zincblende CdTe, lead atom occupying a cadmium lattice site, in the q = 0 charge state by r²SCAN => 4-atom average of the Te net atomic charge (Bader) at 3.1 Å from the defect center -0.63 e, 11-atom average of the Cd net atomic charge (Bader) at 4.7 Å from the defect center 0.59 e, 4-atom average of the Te net atomic charge (Bader) at 5.4 Å from the defect center -0.60 e